Task: estimate the DFT (PBEsol) result for PdAu3In2 [C2/m, no. 12].
Answer: volume 18.2 Å³/atom

Task: estimate the hybrid DFT (HSE06) result for the (100) surface of Rb4IrO4 [I4/m] (12.2 Å film) (remark: not the ground state).
Answer: mean distance to the nearest neighbour 2.281 Å, distance between the film's outermost nuclei 12.18 Å and shortest distance between two atoms 1.893 Å

Q: What does DFT (PBEsol) give for the (010) facet of Ba2CaUO6 [P21/c, no. 14] (9.1 Å thick layer)?
A: The electron affinity is 3.34 eV.

Q: What does N12 give for Nb6NiCu [I4/mmm, no. 139]?
A: The density of states within about 0.2 eV of the Fermi level is 1.091 states/eV per atom.

Task: estimate the hybrid DFT (HSE06) result for the (11-20) surface of InGa3PAs3 [R3m] (8.1 Å film).
Answer: ionization potential 5.46 eV

Task: estimate the HISS result for the (110) surface of Ti4Nb3 [I4/mmm] (11.5 Å film).
Answer: theoretical band gap 0.00 eV

Task: estimate the DFT (PBEsol) result for a (100) slab of EuZnSbF (approximately 8 Å thick, with As on the outermost Sb sites).
Answer: electron affinity 2.42 eV

Q: What does DFT-LDA give for a neutral In-on-P antisite (site 4 of 4) in In7P4As2Sb [Cm] (42-atom cell) (remark: doubtful)?
A: The net spin moment of the cell is 0.000 μB.

Q: What does DFT (PBEsol) give for the (11-20) facet of SrCaNF [R3m, no. 160] (5.4 Å thick layer)?
A: The theoretical smallest direct gap is 0.488 eV.

Task: estimate the OFR2 result for O on the N site in Ti4GaN2 [Cmcm, no. 63] (doped with 25% oxygen).
Answer: density of states within about 0.4 eV of the Fermi level 0.510 states/eV per atom

Task: estimate the DFT (PBEsol) result for Ir on the Pt site in A15 Ti3Pt (doped with 12.5% iridium).
Answer: density of states within about 0.4 eV of the Fermi level 1.226 states/eV per atom

Q: What does r²SCAN+rVV10 give for the (10-10) facet of CdCo2F6 [P-31m, no. 162] (13.4 Å thick layer) (remark: doubtful: the run may have ended in a false, metastable or unconverged electronic or spin state)?
A: The ionization potential is 5.43 eV.

Task: estimate the DFT-LDA result for the (110) facet of Y5Bi4Se [I4/m, no. 87] (6.9 Å thick layer).
Answer: work function 3.79 eV

Task: estimate the BEEF-vdW result for the (001) surface of K2MgH4 [I4/mmm] (13.4 Å film).
Answer: theoretical band gap 2.41 eV

Q: What does r²SCAN+D3(BJ) give for InBiS [C2/m, no. 12]?
A: The formation energy is -0.47 eV/atom.

Task: estimate the v2-sregTM result for Ca on the Sr site in SrRh2B2N [I4/mmm, no. 139] (site fraction 1/5).
Answer: density of states within about 0.4 eV of the Fermi level 0.282 states/eV per atom

Q: What does r²SCAN+D3(BJ) give for neutral antisite S on the Mo sublattice (next to 4 S and 2 Se) in Nb2Mo3S7Se3 [Cm, no. 8] (45-atom cell, μ_i = μ_i(pure element))?
A: The formation energy is 5.27 eV.

Q: What does hybrid DFT (HSE06) give for a neutral Nb vacancy (6-fold site) in NbCo [P63/mmc] (36-atom cell)?
A: The density of states within about 0.4 eV of the Fermi level is 0.696 states/eV per atom.

Q: What does DFT (r2SCAN) give for Ca8N4Se [I-4m2, no. 119]?
A: The lattice constant a is 7.505 Å and the lattice constant c is 10.62 Å.

Q: What does DFT (PBEsol) give for Cd substituting for Al in InAlSb2 [R3m] (under -1% of biaxial strain in the (0001) plane ({111} on the underlying cubic axes), 25% Cd)?
A: The lattice constant a is 4.440 Å, the lattice constant c is 22.39 Å, the mean distance from the doped site to its 4 nearest neighbours is 2.745 Å and the change in volume per atom is 1.330 %.

Task: estimate the DFT-LDA result for W on the Ca site in CaGa4O7 [C2/c, no. 15] (site fraction 1/4) (remark: doubtful: the moment doesn't fit the electron count, so bands are partly filled on this k-mesh).
Answer: net spin moment of the cell 2.936 μB and largest spin moment on one atom 2.371 μB

Q: What does HSEsol give for S on the I site in CsH2I [Pmmn, no. 59] (site fraction 1/8)?
A: The theoretical widest gap near the Fermi level is 2.881 eV, the theoretical gap between filled and empty levels is 1.783 eV, the net spin moment of the cell is 1 μB and the largest spin moment on one atom is 0.505 μB.

Task: estimate the r²SCAN+rVV10 result for Mg15Sb [P-6m2, no. 187].
Answer: density of states within about 0.4 eV of the Fermi level 0.374 states/eV per atom

Task: estimate the hybrid DFT (HSE06) result for the (100) facet of CdHgZnS3 [P21, no. 4] (18.1 Å thick layer).
Answer: theoretical band gap 2.17 eV